Simulation summary

We ran HSE06 on r2SCAN+rVV10 geometries on Ga<sub>0.75</sub>Sc<sub>0.25</sub>N (wurtzite), Gd content 4.17% of cation sites (stress-free, one Ga<sub>34</sub>Sc<sub>12</sub>Gd<sub>2</sub>N<sub>48</sub> SQS, most favourable unconstrained ferroelectric reversal path identified in a cell of 48 f.u.) (remark: 4f levels left out) and found that its calculated bandgap (at the transition state) is 3.18 eV.
When the aqueous cleavage of the Si-O bond of SiH(OH)2-OSiH3 (a cluster model of hydrogen silsesquioxane) by H3PO4 (3 further explicit waters, etchant at 1 mol/L, an alternative to the lowest path found, associative path) is calculated with ωB97M-V/SMD//B3LYP-D4 (remark: this method missed its lab check), the activation free energy at 25 °C (largest rise from the reactants or any earlier minimum) is 74.9 kJ mol⁻¹.
When vacancy-compensated N-doped tetragonal ZrO<sub>2</sub> (P42/nmc), with N on 3.12% of anion sites and vacancies on 1.56% of O sites (supercell of Zr<sub>32</sub>O<sub>61</sub>N<sub>2</sub>, σ<sub>ij</sub> = 0 for all components) is calculated with HSE (remark: the same calculation in r2SCAN+rVV10 missed its lab check), the ε<sub>r</sub>^S (static, mean) is 46.5, the smallest principal static relative permittivity, strain-clamped is 19.9, the intermediate principal component of the static permittivity tensor (clamped) is 57.5 and the highest principal static relative permittivity at constant strain is 62.1.
We ran transition-state theory on rev-vdW-DF2//r2SCAN+rVV10 on the reaction Si2H6(g) → SiH3* + SiH3* (dissociative adsorption) at the two atoms of one dimer (bare Ge and bare Ge) on otherwise H-covered Ge(001)-2×1 (2.56 nm² cell) (remark: r2SCAN+rVV10 missed its lab check on barriers) and found that its base-10 logarithm of the per-site rate (s⁻¹, per free site) of barrier crossing from the gas at 1 Torr and 300 °C is 0.9, its base-10 logarithm of the per-site rate (s⁻¹, per free site) of barrier crossing from the gas at 1 Torr and 400 °C is 1.0, its base-10 logarithm of the per-site rate (s⁻¹, per free site) of barrier crossing from the gas at 1 Torr and 500 °C is 1.1, its log10 of the rate constant in s⁻¹ from the adsorbed state at 300 °C is 8.3, its log10 of the rate constant in s⁻¹ from the adsorbed state at 400 °C is 8.8 and its log10 of the rate constant in s⁻¹ from the adsorbed state at 500 °C is 9.2.
We ran binary-encounter-Bethe (BEB) theory on Hartree-Fock orbitals with an ωB97M-V threshold on gaseous WO2(NMe2) (name: (dimethylamido)dioxotungsten) (remark: not checked against measurements; Hartree-Fock's electronic state may differ from DFT's) and found that its total EI cross section (10 eV) is 0.0976 Å², its total EI cross section (12 eV) is 0.321 Å², its total EI cross section (15 eV) is 1.17 Å², its total EI cross section (20 eV) is 3.79 Å², its total EI cross section (30 eV) is 8.14 Å² and its total EI cross section (50 eV) is 12.1 Å².
When the gas-phase dissociation NbF4Cl⁻ → NbF4⁻ + Cl is calculated with ωB97M-V//ωB97X-D3(BJ) (remark: not checked against measurements), the D(0 K) is 4.34 eV.
When an O atom (bonded to 2 Ga and 1 Zn; 2.84 Å from the defect) at an O vacancy holding one H (charge -1; as H on metal; the missing O was bonded to 1 In, 1 Ga and 2 Zn; nearest metals Ga at 1.7 Å, Zn at 1.9 Å, In at 2.4 Å, Zn at 2.5 Å and Ga at 3.5 Å) in amorphous InGaZnO4 (cooled at 3 K/ps) is calculated with r²SCAN (remark: such values missed their lab check; a learned potential made the glass; it may ionize in a larger cell; metals trap two of the electrons, and in HSE06 such forms are almost never as stable as charge +1), the ¹⁷O QCC (C_Q) is 4.71 MHz and the quadrupolar asymmetry parameter η<sub>Q</sub> is 0.30.
When a Cl<sub>i</sub> center in AlPt [P2<sub>1</sub>3, no. 198] is calculated with RPBE (remark: not checked against measurements; a host atom left its site as it relaxed; may not be converged with the cell's size), the relative formation energy of Cl (most stable site = 0) under extreme Pt-rich conditions, at which a native defect forms at no energy cost is 2.82 eV, the relative formation energy of Cl (most stable site = 0) under extreme Al-rich conditions, at which a native defect forms at no energy cost is 3.79 eV and the formation energy above that of the most favorable Cl site, for chemical potentials at the middle of their allowed range is 2.91 eV.
When a Ge<sub>C</sub> center in 3C-SiC [F-43m, no. 216] (charge state +2, 2 unpaired electrons, free-carrier scattering neglected) is calculated with HSE06 (partly with r2SCAN force constants) + T-matrix and Boltzmann transport (remark: the same calculation in r2SCAN missed its lab check on dopants that give free carriers; the defect's scattering is probably a little low; leaves out scattering by the defect's spin or reorientation; may not be converged in the phonon mesh; rough, as it's largely extrapolated to long waves; rough, as its electronic state depends on the k-points), the phononic thermal conductivity at 300 K with 1 × 10²¹ defects per cubic centimetre is 70.9 W/mK.
We ran r²SCAN on an O vacancy with added NH near the interface of amorphous HfO2 on amorphous In2O3 (2.4 Å into the amorphous In2O3 from interface 1) (remark: one site in one model; a lower structure may be missing; the passivant doesn't stay bonded at the defect; includes a wider rearrangement of the stack; its depth differs with its charge; not checked against measurements) and found that its binding energy (positive if bound) relative to a free NH radical, charge +2 before and after is 1.70 eV.
We ran optB88-vdW//rev-vdW-DF2 on the reaction Ru(C2H5)Cp(CO)2* → RuCp(CO)2* + C2H5* on Ru(10-11) (remark: the same calculation in rev-vdW-DF2 missed its lab check; further bonds break past the saddle) and found that its energy barrier for the surface reaction from the adsorbed initial state is 0.70 eV and its apparent activation energy relative to the gas-phase reactant is -2.47 eV.
We ran harmonic transition-state theory on rev-vdW-DF2 on the H-transfer step from adsorbed CH<sub>2</sub>C(CH<sub>2</sub>)OH to the Cu(111) surface, CH<sub>2</sub>C(CH<sub>2</sub>)OH* → CH<sub>2</sub>C(CH<sub>2</sub>)O* + H* (remark: this method missed its lab check on barriers) and found that its base-10 logarithm of the forward reaction rate constant in s⁻¹ at 200 °C is 5.2, its base-10 logarithm of the forward reaction rate constant in s⁻¹ at 300 °C is 6.5, its base-10 logarithm of the forward reaction rate constant in s⁻¹ at 400 °C is 7.4 and its log10 of the reverse rate coefficient in s⁻¹ per surface site at 300 °C, for unit coverages of the reacting species is 6.5.
We ran HSE06//r2SCAN+rVV10 on a single silver atom supported on bare α-Al<sub>2</sub>O<sub>3</sub>(0001) (remark: the same calculation in r2SCAN+rVV10 missed its lab check on barriers) and found that its activation energy for adatom hopping along the easiest direction is 0.171 eV.
When the reaction SnH4(g) + H* → SnH3* + H2(g) (exchange with a surface group; the two bonds swap partners) at a surface Ge atom next to Si on H/Si(001)-(2×1) (surface cell area 2.36 nm²) is calculated with HSE06-D3(BJ)//r2SCAN+rVV10 (remark: not checked against measurements), the precursor-state adsorption energy before reaction (negative = bound) is -0.36 eV, the energy of the separated products relative to the separated reactants is -0.78 eV, the reaction energy from separated reactants to adsorbed products, before desorption is -0.84 eV and the energy cost of desorbing the gaseous product from the surface is 0.07 eV.
We ran a collision-limit estimate on CCSD(T)//PBE0-D3(BJ) on the gas-phase reaction ZnCl2 → ZnCl + Cl (remark: not checked against measurements) and found that its log10 of an upper bound on the high-pressure rate constant in s⁻¹ at 200 °C is -30.6, its log10 of an upper bound on the high-pressure rate constant in s⁻¹ at 300 °C is -22.3 and its log10 of an upper bound on the high-pressure rate constant in s⁻¹ at 400 °C is -16.5.
When ZnO:Si (P6_3mc, N_Si = 5.9×10²⁰ cm⁻³, substitutional on 1.39% of the Zn sublattice) (neutral dopants on a regular lattice, r2SCAN cell of the dopant-free crystal) is calculated with r²SCAN (remark: the same calculation in HSE06 missed its lab check), the SOC-induced change in the optical effective mass (undoped host, rigid-band approximation, same electron concentration) is 0.0 %.
We ran r2SCAN+rVV10 on Si(100)-p(2×2) + 6.8 HCl/nm², adsorbed on the bare buckled-dimer surface (surface unit cell of 1.18 nm²) (remark: a rebuilt layer, which a real surface needn't reach; this method missed its lab check on level shifts) and found that its VBM position of the slab on the absolute vacuum scale is -6.08 eV and its slab E<sub>C</sub> relative to the vacuum level is -4.46 eV.
When W2N [I41/amd] is calculated with RPBE (remark: the lattice has imaginary phonons at 295 K in one or more functionals), the unit cell dimension a is 4.3128 Å and the cell length c is 7.9902 Å.
When the gas-phase dissociation InCl2(NMe2)⁻ → InCl(NMe2)⁻ + Cl is calculated with ωB97M-V//ωB97X-D3(BJ) (remark: not checked against measurements), the D(0 K) is 3.02 eV.
We ran B2GP-PLYP-D3(BJ)//ωB97X-D3(BJ) on the gas-phase dissociative electron attachment e⁻ + HfCl3I → HfCl2I⁻ + Cl (remark: not checked against measurements) and found that its minimum energy thermochemically required for the reaction at 0 K is 3.91 eV.
When the gas-phase oxidative addition RhCp + CH3OH → RhH(CH3O)Cp is calculated with ωB97X-D3(BJ), the ΔS<sub>act</sub> at 298 K and 1 bar (triplet PES, separated reactants as reference) is -139.8 J/(mol K) and the ZPE term in the triplet-channel enthalpy barrier referenced to infinitely separated reactants is -9.2 kJ mol⁻¹.
When an O atom (bonded to 2 In and 2 Zn; 3.53 Å from the defect) at an O vacancy (charge 0; the missing O was bonded to 1 In and 3 Zn; nearest metals Zn at 1.5 Å, Zn at 1.7 Å, Zn at 1.7 Å, Zn at 2.7 Å and In at 3.0 Å) in a-InZnO (In:Zn = 1:1) is calculated with r²SCAN (remark: not checked against measurements; a learned potential made the glass; it may ionize in a larger cell; includes a lasting rearrangement of the glass; with the core hole its sign may differ), the initial-state contribution to the O 1s binding energy shift from the average over O atoms in the defect-free film is -0.05 eV and the initial-state chemical shift of the O 1s XPS binding energy from the same atom's defect-free value is -0.09 eV.
We ran ωB97M-V//ωB97X-D3(BJ) on the gas-phase fragmentation of FeF(CO)<sub>4</sub>⁺ to F⁺ and neutral Fe(CO)<sub>4</sub> (remark: not checked against measurements; far from the other functionals; a ground state's spin is unsure) and found that its D(0 K) is 13.96 eV.
We ran HSE06 + transition-state theory with r2SCAN prefactors on V_O defect in amorphous In-Ga oxide, In/Ga = 1/2 (180-atom cell, configuration 4) (remark: a learned potential made the glass; not checked against measurements; corrected for the glass's own relaxation) and found that its log₁₀ D<sub>eff</sub> (cm² s⁻¹) at 100 °C, accounting for trapping in charge state 0, with the Fermi level at the conduction-band minimum is -17.9, its log₁₀ D<sub>eff</sub> (cm² s⁻¹) at 200 °C, accounting for trapping in charge state 0, with the Fermi level at the conduction-band minimum is -14.4, its log₁₀ D<sub>eff</sub> (cm² s⁻¹) at 300 °C, accounting for trapping in charge state 0, with the Fermi level at the conduction-band minimum is -12.2 and its log₁₀ D<sub>eff</sub> (cm² s⁻¹) at 400 °C, accounting for trapping in charge state 0, with the Fermi level at the conduction-band minimum is -10.7.